Simulation summary

HSE06 at r2SCAN's lattice predicts that the Zn-N pair (ZnIn–NO) in c-indium oxide (charge -1, C1 symmetry) has a mean distance from N to 3 In neighbours (for the defect's N) of 2.140 Å.